{"formula": "KBeAs", "sg": "P63/mmc", "case": "start: r²SCAN", "xc": "G0W0 from r²SCAN", "min. E_g^dir (G0W0, r2SCAN start) [eV]": 2.20, "offset of the smallest direct gap above the band gap in G0W0 starting from r2SCAN [eV]": 0.00}